First-principles data

DFT (PBE) gives Li3Si in No. 12 a crystallographic density Dx of 1.40 g/cm³, an energy above the convex hull of competing phases of 30 meV/atom, a cohesion energy of 2.58 eV/atom and a DOS at the Fermi level of 0.18 per eV per atom. r2SCAN+rVV10 gives V4S9Br4 in No. 129 a crystallographic density Dx of 3.22 g/cm³, an energy above the convex hull of competing phases of -17 meV/atom and a cohesion energy of 4.03 eV/atom. DFT (PBE) predicts that Ag4Mg2SmPr in No. 123 has a crystallographic density Dx of 7.01 g/cm³, an energy above the convex hull of competing phases of 3 meV/atom and a DOS at the Fermi level of 1.04 per eV per atom. r2SCAN+rVV10 gives Na3WO3F3 in R3 a crystallographic density Dx of 4.59 g/cm³, an energy above the convex hull of competing phases of -17 meV/atom and a cohesion energy of 5.04 eV/atom. r2SCAN+rVV10 gives FeTiAs in No. 62 (no spin) a crystallographic density Dx of 7.46 g/cm³, a cohesion energy of 4.90 eV/atom and a DOS at the Fermi level of 0.848 per eV per atom. r2SCAN+rVV10 predicts that InHf3N in No. 221 has a crystallographic density Dx of 12.61 g/cm³, an energy above the convex hull of competing phases of 165 meV/atom, a cohesion energy of 6.34 eV/atom and a DOS at the Fermi level of 0.57 per eV per atom. r2SCAN meta-GGA predicts that WRb2NF5 in No. 107 has a crystallographic density Dx of 4.45 g/cm³, an energy above the convex hull of competing phases of 15 meV/atom and a cohesion energy of 4.65 eV/atom. r2SCAN+D4 gives P4S3I2 in No. 11 a crystallographic density Dx of 2.87 g/cm³ and an energy above the convex hull of competing phases of 29 meV/atom. r2SCAN meta-GGA gives ScTbS3 in No. 155 a crystallographic density Dx of 4.26 g/cm³ and an energy above the convex hull of competing phases of 52 meV/atom. In the lab, Ti2O3 (R-3c) shows a density of 4486 kg/m³ (corundum, calculated density) and a cohesive energy of 6.666 eV per atom. r2SCAN meta-GGA predicts that corundum-type Ti2O3 has a crystallographic density Dx of 4.63 g/cm³, a cohesion energy of 6.74 eV/atom and a DOS at the Fermi level of 0.214 per eV per atom. r2SCAN meta-GGA gives InFeMgS4 in No. 74 a crystallographic density Dx of 3.70 g/cm³, an energy above the convex hull of competing phases of 69 meV/atom and a cohesion energy of 3.83 eV/atom. r2SCAN meta-GGA predicts that VAlO4 in No. 63 (no spin) has a crystallographic density Dx of 3.65 g/cm³ and a cohesion energy of 6.11 eV/atom.